DFT results

crystal & symmetry & system & theory & remark & result \\
\hline
Ta2C & P-3m1, #164 & Mg_i center & PBEsol on r²SCAN geometries & not checked against measurements & Mg defect formation energy (reference: elemental bulk Mg) 6.94 eV \\
amorphous-phase GeSe2 & - & one H2O molecule, at one cell's lowest site, centred 2.52 Å from the nearest atom of the undisturbed glass, closest contact O to Ge 1.98 Å & r²SCAN+rVV10 & not checked against measurements; a learned potential made the glass; bonds of the glass change & energy of solution from the gas phase (negative if energetically favourable) -0.56 eV; ZPE correction to E_sol 0.08 eV \\